DFT results

CoN (F-43m) / r2SCAN / density: 6.30 g cm⁻³ / energy above the lowest-energy combination of other phases: 119 meV/atom / cohesive energy: 4.65 eV atom⁻¹ / N(E_F): 0.47 per eV per atom
Ge2TeSe (R-3m) / r2SCAN / density: 5.99 g cm⁻³ / energy above the lowest-energy combination of other phases: 97 meV/atom / cohesive energy: 3.19 eV atom⁻¹
antiperovskite Ba3SnO (Pm-3m) / r2SCAN+rVV10 / density: 5.65 g cm⁻³ / energy above the lowest-energy combination of other phases: -69 meV/atom / cohesive energy: 4.27 eV atom⁻¹ / N(E_F): 0.02 per eV per atom
CaCrO4 (I41/amd) / r2SCAN+U / density: 3.17 g cm⁻³ / energy above the lowest-energy combination of other phases: -159 meV/atom [experiment: density = 3.14 g/cm³ (chromatite)]
CuAu-ordered CuInTe2 (P-4m2) / r2SCAN / density: 5.93 g cm⁻³ / energy above the lowest-energy combination of other phases: -28 meV/atom / cohesive energy: 3.07 eV atom⁻¹ [experiment: CuInTe2 (I-42d): cohesive energy = 2.78 eV per atom (heat of atomization); CuInTe2 (chalcopyrite, I-42d): density = 6.1 g/cm³]
Re3CN (R3m) / r2SCAN / density: 17.40 g cm⁻³ / energy above the lowest-energy combination of other phases: 68 meV/atom / cohesive energy: 7.02 eV atom⁻¹ / N(E_F): 0.35 per eV per atom
LiTe2 (Pa-3), spin polarization neglected / r2SCAN+rVV10 / density: 5.29 g cm⁻³ / cohesive energy: 2.62 eV atom⁻¹ / N(E_F): 0.939 per eV per atom
Mg2IrTcO6 (Pc) / r2SCAN / density: 6.89 g cm⁻³ / cohesive energy: 5.29 eV atom⁻¹ / N(E_F): 0.257 per eV per atom
TaNbN2 (P-3m1) / r2SCAN / density: 11.69 g cm⁻³ / cohesive energy: 7.31 eV atom⁻¹ / N(E_F): 0.103 per eV per atom
RbGaS2 (C2/c) / r2SCAN / density: 3.43 g cm⁻³ / energy above the lowest-energy combination of other phases: -78 meV/atom / cohesive energy: 3.62 eV atom⁻¹
ScAsS (P3m1) / r2SCAN / density: 4.01 g cm⁻³ / energy above the lowest-energy combination of other phases: 110 meV/atom / cohesive energy: 4.75 eV atom⁻¹ / N(E_F): 0.24 per eV per atom
PtS (P42/m) / r2SCAN / density: 10.96 g cm⁻³ / energy above the lowest-energy combination of other phases: 36 meV/atom / cohesive energy: 4.83 eV atom⁻¹ [experiment: PtS (P42/mmc): density = 10.25 g/cm³, cohesive energy = 921 kJ/mol (heats of formation)]
CsRb3Ba4Fe2Nb6O24 (R3m) / r2SCAN+U / density: 6.07 g cm⁻³ / energy above the lowest-energy combination of other phases: 59 meV/atom
BiSiSe3 (R-3) / r2SCAN+rVV10 / density: 5.75 g cm⁻³ / energy above the lowest-energy combination of other phases: -29 meV/atom / cohesive energy: 3.57 eV atom⁻¹
Ba3CeSe7 (Imm2) / r2SCAN+rVV10 / density: 5.39 g cm⁻³ / energy above the lowest-energy combination of other phases: -2 meV/atom / cohesive energy: 4.58 eV atom⁻¹
Nb2V4O9 (P3c1) / r2SCAN+U / density: 5.37 g cm⁻³ / energy above the lowest-energy combination of other phases: 12 meV/atom